Calculated properties

| formula | symmetry | case | theory | remark | result | lab value |
|---|---|---|---|---|---|---|
| diamond-cubic Ge | Fd-3m | interstitial Ge, at the measured lattice, charge +1, spin 1/2, about Cs symmetry, nucleus: Ge with 4 Ge at 2.43 to 2.50 Å, 3.63 Å from the atom with the most spin | HSE06 | this charge is never the stable one | net spin on the atom (in its Voronoi cell) 0.066 electrons; net s spin on the atom (in its PAW sphere) 0.007 electrons; net p spin on the atom (in its PAW sphere) 0.033 electrons; net d spin on the atom (in its PAW sphere) 0.002 electrons | - |
| platinum silicide (PtSi) | Pnma | (011) surface plane, outer planes as cut: Si2/Pt2/Pt2/Si2 at depths of 0.0/0.9/1.2/2.1 Å, axes: 5.7 × 3.6 × 6.0 Å | RPBE//rev-vdW-DF2 | not checked against measurements | work function 4.8 eV | PtSi (Pnma): work function 5.4 eV (approximate mid-value of reported values) |
| BHOC(CH3)(CHC(CH3)(O))* → acac* + BH* on Mo(110) | - | acac: acetylacetonate | r2SCAN+rVV10//rev-vdW-DF2 | the same calculation in rev-vdW-DF2 missed its lab check | activation barrier from the adsorbed reactant 0.89 eV | - |
| α-cristobalite SiO2(101) with 4.9 single silanols per nm² | - | band of the O-H stretch of OH bonded to Si (2 modes per cell) at the reacting site before the step O-H* + Mo(NtBu)2(NMe2)2 → O-Mo(NtBu)2(NMe2)* + HNMe2, 1.6 nm² cell | r2SCAN+rVV10 | such values missed their lab check in r2SCAN+rVV10 | harmonic wavenumber (intensity-weighted mean) 3773 cm-1; anharmonic wavenumber (Morse estimate) 3582 cm-1; harmonic wavenumber with D in place of H 2748 cm-1 | - |
| monoclinic HfO2 | P21/c | S on O's site, charge -1, spin 1/2, on the O site with 3 Hf at a mean 2.08 Å, about C1 symmetry, nucleus: Hf with 7 O at 2.05 to 2.24 Å, 3.49 Å from the atom with the most spin | HSE06 | hardly checked against measurements for such a metal; the orbital term is left out, and may be large; the isotropic part lacks core polarization | isotropic ¹⁷⁷Hf hyperfine coupling a 7.07 MHz; axial ¹⁷⁷Hf hyperfine coupling b (A∥ = a + 2b) -0.34 MHz | - |
| an isolated pair of neutral Cu and Os atoms | - | lowest electronic state found, head-on collision, by centre-of-mass energy | scalar-relativistic Hartree-Fock | not checked against measurements | distance of closest approach (at 300 eV) 0.866 Å; distance of closest approach (at 1000 eV) 0.654 Å; distance of closest approach (at 3000 eV) 0.480 Å | - |
| gaseous Ru(CO)(NH3) | - | name: ammine(carbonyl)ruthenium | r2SCAN-D4//ωB97X-D3(BJ) | the singlet is spin-contaminated, so the true gap is probably about twice this | electronic energy of the singlet relative to the triplet 0.36 eV | - |
| a-InGaZnO4 (cooling rate 270 K/ps) | - | O atom (bonded to 1 In, 2 Ga and 1 Zn; 2.96 Å from the defect) at interstitial H (charge -1; as H on metal; nearest metals Zn at 1.7 Å, In at 2.0 Å, Zn at 2.1 Å, Ga at 2.7 Å and Ga at 3.4 Å) | r²SCAN | not checked against measurements; a learned potential made the glass; usually not the lowest form at this charge; without the cell's charged background, about 0.2 eV higher per unit of positive charge; with the core hole its sign may differ | initial-state O 1s binding-energy shift (relative to its element's mean in the defect-free film) 0.23 eV; initial-state O 1s binding-energy shift (relative to the same atom without the defect) 0.02 eV | - |
| wurtzite gallium nitride | P6_3mc | B_N, q = +4, B relaxed off-site to a vacancy–interstitial-like geometry, no electron–phonon scattering, defect density 1e20 cm⁻³ | r2SCAN + T-matrix and Boltzmann transport | this method missed its lab check on dopants that give free carriers; the defect's scattering is probably a little low; rough, as a distortion around the defect is nearly unstable | lattice thermal conductivity at 300 K (perpendicular to c) 52.3 W/(m K); lattice thermal conductivity at 300 K (along c) 51.7 W/(m K) | - |
| an O vacancy in amorphous In-Ga-Zn oxide (In:Ga:Zn = 1:2:1) | - | 171-atom sample no. 3 | HSE06 + transition-state theory with r2SCAN prefactors | a learned potential made the glass; not checked against measurements; the highest saddle's energy is only estimated; corrected for the glass's own relaxation | log10 of the defect's diffusivity in cm²/s (charge +2, at 100 °C) -22.7; log10 of the defect's diffusivity in cm²/s (charge +2, at 200 °C) -18.3; log10 of the defect's diffusivity in cm²/s (charge +2, at 300 °C) -15.5; log10 of the defect's diffusivity in cm²/s (charge +2, at 400 °C) -13.5 | - |
| diffusion of the Al self-interstitial along the coincidence interface of NiAl(110) with Si-terminated 3C-SiC(111) | - | 10:14 coincidence cell, rotation angle 10.9°, SiC strained by 1.4% and -0.6% | r²SCAN | this method missed its lab check; an idealized interface; the defect's lowest form includes an antisite, and might come apart; a path might leave an antisite behind; may depend on the cell's width | migration barrier (along [001]) 1.93 eV; migration barrier in the easiest direction minus the bulk's 1.04 eV; migration barrier in the easiest direction minus the bulk's, plus the segregation energy -2.75 eV | - |
| ionizing electron–Pt(C2H4)(CO)3 collision in the gas phase that yields the Pt(CO)3 cation, a neutral C2H4 fragment and 2 free electrons | - | - | ωB97M-V//ωB97X-D3(BJ) | not checked against measurements | thermochemical threshold energy at 0 K 8.74 eV | - |